Computed values

When the reaction (CH3)3CNH2* → CH3C(CH2)(CH3)NH2* + H* on Ru(0001) precovered with 1.3 PhEt per nm² (1.59 nm² cell, PhEt: ethylbenzene) is calculated with RPBE//rev-vdW-DF2 (remark: the clean surface's cell may differ in width), the difference in gas-referenced transition-state energy between the covered and clean surfaces (covered − clean) is 0.56 eV.
We ran LAK on r2SCAN geometries on an In atom (bonded to 6 O at 2.04 to 2.53 Å) in amorphous In-Ga-Zn-O (In:Ga:Zn = 3:1:1) (sample 7, generated by quenching, no defect introduced) (remark: such values missed their lab check, which had only other elements; a learned potential made the glass) and found that its ¹¹⁵In quadrupolar coupling constant C_Q is -343 MHz.
We ran HSE06 on interstitial sodium near the interface between amorphous HfO₂ and the underlying amorphous In₃GaZn₂O₈ (0.5 Å into the amorphous In3GaZn2O8 from interface 2, bonded to 5 O + 1 Zn at charge +1) (remark: one site in one model; shallow levels aren't counted; includes a wider rearrangement of the stack) and found that its stable defect charge from VBM to CBM of amorphous In₃GaZn₂O₈ is 1 e.
When rearranged bare monoclinic ZrO₂(001) after adsorption of 8.4 HCl/nm² (periodic surface cell, 1.07 nm² in area) is calculated with r2SCAN+rVV10 (remark: a rebuilt layer, which a real surface needn't reach), the change in vacuum level on surface modification, aligned to the potential in the slab interior is 0.98 eV.
We ran r2SCAN on HSE06 geometries on N on O's site next to interstitial Cu in monoclinic HfO2 (P21/c) (charge +1, spin 1/2, on the O site with 3 Hf at a mean 2.08 Å, about C1 symmetry, nucleus: Cu with 1 N at 1.90 Å, 3 O at 1.94 to 1.95 Å and 2 Hf at 2.52 to 2.54 Å, part of the defect and with the most spin) (remark: transition-metal guests' couplings missed their lab check; much of the isotropic part may be the PAW potential's error; the orbital term is left out, and may be large) and found that its Fermi contact contribution to the ⁶³Cu hyperfine coupling is -208 MHz.
When an H atom (neighbours Ga at 1.62 Å (which has 3 O), Ga at 1.75 Å (4 O); nearest O at 2.53 and 2.58 Å) at an O vacancy with one H 3.6 Å away (charge 0; as H on metal; the missing O was bonded to 2 Ga and 1 Zn; the metals nearest to the vacant site are Ga at 1.6 Å, Ga at 1.8 Å, Zn at 2.1 Å, Ga at 3.2 Å and Ga at 3.3 Å) in a-GaZnO (Ga:Zn = 2:1) is calculated with r2SCAN (remark: not checked against measurements; a learned potential made the glass; this form is never the stable one in HSE06), the A_iso(¹H) is 1.3 MHz, the smallest-magnitude eigenvalue of the ¹H hyperfine matrix is 0.4 MHz, the ¹H A-tensor principal value (middle by absolute value) is 0.8 MHz and the largest-magnitude eigenvalue of the ¹H hyperfine matrix is 2.8 MHz.
When the reaction Ga(OCH3)* + F* + CH3OH(g) → Ga(OCH3)2* + HF(g) at a top Ga atom (originally bonded to 3 N and 3 F) on GaN(0001):F (3 F per 4 top Ga) (periodic surface cell, 1.40 nm² in area) is calculated with rev-vdW-DF2//r2SCAN+rVV10 (remark: not checked against measurements; the polar slab has an unscreened field), the ΔE of ligand uptake is -0.21 eV.
When the reaction ZrBr₄* + AlI₂* → AlBrI₂* + ZrBr₃* on Al-terminated D023-ZrAl₃(110) is calculated with rev-vdW-DF2 (remark: this method missed its lab check; further bonds break past the saddle), the activation energy relative to the separately adsorbed reactants is 0.71 eV.